{"compound": "added Hf atom in a-Si3N4", "system": "charge +4, Fermi level at mid-gap, mean over cells' lowest sites", "method": "PBEsol on r²SCAN geometries", "remark": "not checked against measurements; a learned potential made the glass; the guest binds to a flaw of the glass in some cells", "heat of solution relative to bulk Hf [eV]": 2.17, "solution energy (atomic Hf reference) [eV]": -4.89}
{"compound": "ZrB2", "space_group": "P6/mmm", "system": "interstitial Li", "method": "RPBE on r²SCAN geometries", "remark": "not checked against measurements; may not be converged with the cell's size", "heat of solution of Li from bulk lithium [eV]": 5.81}
{"compound": "NbSi2", "space_group": "P6_222", "system": "Cd_Nb center, rich limits set by the pure elements or spontaneous vacancies, ignoring other compounds", "method": "RPBE on r²SCAN geometries", "remark": "not checked against measurements", "solution energy of Cd under Nb-rich conditions, relative to bulk Cd [eV]": 4.33, "solution energy of Cd under Si-rich conditions, relative to bulk Cd [eV]": 2.75}
{"compound": "TaN", "space_group": "P-6m2", "system": "In_Ta center, rich limits set by the pure elements or spontaneous vacancies, ignoring other compounds", "method": "PBEsol on r²SCAN geometries", "remark": "not checked against measurements", "solution energy of In under Ta-rich conditions, relative to bulk In [eV]": 5.22, "solution energy of In under N-rich conditions, relative to bulk In [eV]": 2.55}
{"compound": "added W atom in a-HfO2", "system": "charge +4, Fermi level at mid-gap, mean over cells' lowest sites", "method": "r²SCAN+rVV10 on r²SCAN geometries", "remark": "not checked against measurements; a learned potential made the glass", "heat of solution relative to bulk W [eV]": 1.27, "solution energy (atomic W reference) [eV]": -7.08}
{"compound": "Mo3Si", "space_group": "Pm-3n", "system": "Rh_Mo center, rich limits set by the pure elements or spontaneous vacancies, ignoring other compounds", "method": "DFT-r2SCAN", "remark": "not checked against measurements", "solution energy of Rh under Mo-rich conditions, relative to bulk Rh [eV]": 0.70, "solution energy of Rh under Si-rich conditions, relative to bulk Rh [eV]": 0.26}
{"compound": "MoP", "space_group": "P-6m2", "system": "bound F–vacancy pair, with the vacancy on the Mo site,, F next to 2 Mo and 4 P, including the vacancy's formation, F taken from HF with release of H2, removed Mo referred to the pure element", "method": "r²SCAN+rVV10 on rescaled r²SCAN geometries", "remark": "not checked against measurements", "solution energy without ZPE correction [eV]": 3.76, "zero-point-corrected dissolution energy (zero-point term from r²SCAN) [eV]": 3.71}
{"compound": "WN", "space_group": "Pm-3m", "system": "Ga_N center", "method": "RPBE on r²SCAN geometries", "remark": "not checked against measurements", "E_sol(Ga) vs. bulk Ga and N2 [eV]": 3.21}
{"compound": "TiSi2", "space_group": "Cmcm", "system": "Pd_Ti center, rich limits set by the pure elements or spontaneous vacancies, ignoring other compounds", "method": "RPBE on r²SCAN geometries", "remark": "not checked against measurements", "solution energy of Pd under Ti-rich conditions, relative to bulk Pd [eV]": 2.18, "solution energy of Pd under Si-rich conditions, relative to bulk Pd [eV]": 0.81}
{"compound": "added Ti atom in a-Al2O3", "system": "charge +1, Fermi level at mid-gap, mean over cells' lowest sites", "method": "HSE06 on r²SCAN geometries", "remark": "not checked against measurements; a learned potential made the glass; charge or spin leaves the guest in some cells; an electronic state is unsure", "solution energy (atomic Ti reference) [eV]": -4.36}
{"compound": "CoSi", "space_group": "P2_13", "system": "bound Br–vacancy pair, with the vacancy on the Si site,, Br next to 7 Co and 6 Si, including the vacancy's formation, Br taken from HBr with release of H2, removed Si referred to the pure element", "method": "r²SCAN+rVV10 on rescaled r²SCAN geometries", "remark": "not checked against measurements", "solution energy without ZPE correction [eV]": 6.03, "zero-point-corrected dissolution energy (zero-point term from r²SCAN) [eV]": 6.03}
{"compound": "IrSi", "space_group": "Pnma", "system": "Cr on Ir's site, rich limits set by the pure elements or spontaneous vacancies, ignoring other compounds", "method": "PBEsol on r²SCAN geometries", "remark": "not checked against measurements", "solution energy of Cr under Ir-rich conditions, relative to bulk Cr [eV]": 1.12, "solution energy of Cr under Si-rich conditions, relative to bulk Cr [eV]": -0.34}